Q: What does RPBE on rescaled r2SCAN geometries give for the substitutional-interstitial Al-B pair (Al on the Cu site) in Cu (copper) [Fm-3m] (108-site supercell, pair separation 2.15 Å, 4 common host neighbors, B coordinated by 5 Cu) (remark: not checked against measurements; the lone B has another site of nearly the same energy)?
A: The E<sub>b</sub> (positive if bound) is -0.209 eV.